We ran PBE0-D3(BJ)/SMD//B3LYP-D4 on the aqueous reaction HOOCCOOH + W(O)2(OH)(OW(O)2(OH)) → W(O)2(OH)(OC(O)(C(O)(OH))) + W(O)2(OH)2 (1 molar in pure water, molecules treated as undissociated, explicit solvent omitted) (remark: checked against only a few measurements) and found that its reaction free energy at 25 °C is 34.6 kJ mol⁻¹.
We ran r2SCAN with half a core hole on a hydroxyl's O at interstitial H (charge +1) in am-InGaZnO4 (remark: such values missed their lab check; a learned potential made the glass; some sites aren't minima in HSE06; some sites include a lasting rearrangement of the glass) and found that its per-atom defect-induced shift of the O K-edge centroid, averaged over the 4 O sites coordinated by 2 In is 1.42 eV, its O K-edge absorption centroid shift relative to the same atom without the defect, averaged over the 7 sites coordinated by 2 In and 1 Ga is 1.38 eV and its O K-edge absorption centroid shift relative to the same atom without the defect, averaged over the 9 sites coordinated by 1 In and 1 Ga is 1.44 eV.
We ran optB86b-vdW on r2SCAN geometries on Y_Ni in cubic Ni3Si (space group Pm-3m) (chemical-potential range limited by precipitation of the pure elements or by vacancies forming spontaneously, without other compounds as competing phases) (remark: not checked against measurements) and found that its defect formation energy of dissolved Y, Ni-rich chemical potentials, bulk Y reference is 1.94 eV and its defect formation energy of dissolved Y, Si-rich chemical potentials, bulk Y reference is 1.34 eV.
We ran r2SCAN+rVV10 on the band of the symmetric C-H stretch of CH3 bonded to N (8 modes per cell) at the reacting site after the step Hf(NMe2)4 → Hf(NMe2)3* + NMe2* on GaN(10-10), clean surface (cell area 1.0 nm²) (remark: the product may have lower forms) and found that its minimum harmonic wavenumber among the band's modes is 2919 cm^-1, its harmonic wavenumber of the highest mode in the band is 2976 cm^-1, its harmonic frequency ω seen with the IR field perpendicular to the surface plane is 2939 cm^-1 and its harmonic vibrational frequency (E ∥ surface) is 2948 cm^-1.
When CO-precovered Ru(0001) (9.8 CO per nm²) with adsorbed CH2CH2OH (surface cell area 1.02 nm²) is calculated with rev-vdW-DF2 (remark: this method missed its lab check on clean surfaces), the ΔE_form with CH4, H2O and H2 gases as the energy reference is 1.12 eV and the ΔE_ads relative to the clean surface (positive = weaker adsorption) is -0.07 eV.
We ran r2SCAN on a free-standing 0.65 nm thick (11-20) film of hexagonal MoP (space group P-6m2) (slab of 4 atomic layers, ordered Cl adlayer (5.6 atoms/nm²) on the top surface, 300 K, transport along [0001], projected onto atomic spheres) (remark: magnetic here, unlike the bulk, perhaps spuriously; functionals differ widely on its moments; the adsorbed atoms are so close that they probably repel and overlap) and found that its ballistic conductance projected onto the Cl adsorbate, normalized to the total is 1.4 %, its ballistic conductance projected onto layer 1 from the top (Mo + P), normalized to the total is 21.7 %, its ballistic conductance projected onto layer 2 from the top (Mo + P), normalized to the total is 23.1 %, its ballistic conductance projected onto layer 3 from the top (Mo + P), normalized to the total is 19.0 % and its ballistic conductance projected onto layer 4 from the top (Mo + P), normalized to the total is 34.8 %.
We ran r2SCAN on a regular Si-Si bond near the SiO2/Si0.75Ge0.25(001) interface with Si0.75Ge0.25 strained to Si (1.6 Å into the Si0.75Ge0.25 from interface 1, total charge 0, reaction: Si-Si + H2S → Si-SH + H-Si) (remark: one path at one site in one model; an end point may not be fully relaxed; the reactants have a lower arrangement; not checked against measurements) and found that its E_IS relative to neutral site + H2S(g) is 0.77 eV.
We ran G0W0@ωB97X-D3(BJ)//ωB97X-D3(BJ) on gaseous ZnEt(CF3) (name: ethyl(trifluoromethyl)zinc) (remark: not checked against measurements) and found that its ionisation energy of occupied level 2, counted from the highest, degenerate levels grouped is 11.9 eV, its ionisation energy of occupied level 3, counted from the highest, degenerate levels grouped is 12.9 eV, its ionisation energy of occupied level 4, counted from the highest, degenerate levels grouped is 13.2 eV, its ionisation energy of occupied level 5, counted from the highest, degenerate levels grouped is 14.6 eV, its ionisation energy of occupied level 6, counted from the highest, degenerate levels grouped is 14.9 eV and its ionisation energy of occupied level 7, counted from the highest, degenerate levels grouped is 15.1 eV.
When F-substituted 2H-MoTe2 (P63/mmc, 1% of Te replaced, N_F = 2.6×10²⁰ cm⁻³) (layered bulk, q = 0 dopants in a periodic supercell, cell fixed at the host r2SCAN+rVV10 lattice, dopant site m, spin-orbit coupling not included) is calculated with TASK on r2SCAN+rVV10 geometries (remark: not checked against measurements; another form is close in energy, and other methods may prefer it), the F contribution to the conduction band minimum is 0.3 % and the minority-minus-majority spin splitting of the conduction band minimum (CBM) is 0.003 eV.
We ran r2SCAN ΔSCF on HSE06+D3(BJ) geometries on a Mo atom (bonded to 5 S at 2.35 to 2.39 Å; 4.1 Å from the defect's centre; 3.0 Å into the monolayer MoS2 from the other interface) at an S vacancy with added 2 F (charge -1; spin moment 1 μB; 0.7 Å into the monolayer MoS2 from the interface) in a stack of amorphous SiO2 film on a monolayer of MoS2 (remark: atoms' shifts narrowly missed their lab check; one small model of the interface; the mean of any spin-split line; includes a wider rearrangement of the stack; atoms move off their sites) and found that its Mo 3d binding energy shift with respect to the same atom without the defect is -0.76 eV.
When Sr_La–V_O in hexagonal La2O3 (space group P-3m1) (energetically preferred configuration in each charge state) is calculated with HSE06 (remark: not checked against measurements), the ΔE_form at ε_vol = -1.5% (hydrostatic), q = -1, E_F at VBM is 104 meV, the ΔE_form at ε_vol = +1.5% (hydrostatic), q = -1, E_F at VBM is -114 meV, the formation enthalpy change of the defect in charge state -1 with -2% equibiaxial strain in the (001) plane, Fermi energy at the valence-band edge is 128 meV, the formation enthalpy change of the defect in charge state -1 with +2% equibiaxial strain in the (001) plane, Fermi energy at the valence-band edge is -274 meV, the formation energy at -1% strain under [100] uniaxial stress relative to the unstrained crystal, charge state -1, energetically most favourable orientation, Fermi level at the valence band maximum is -23 meV and the formation energy at +1% strain under [100] uniaxial stress relative to the unstrained crystal, charge state -1, energetically most favourable orientation, Fermi level at the valence band maximum is -42 meV.
When Al on B's site next to C on B's site in h-BN (space group P63/mmc) (at the measured lattice, charge +1, C1 symmetry, atom: the defect's C, with 3 N as neighbours) is calculated with RPBE, the Einstein frequency along the stiffest axis (all other atoms fixed) is 1248 cm^-1.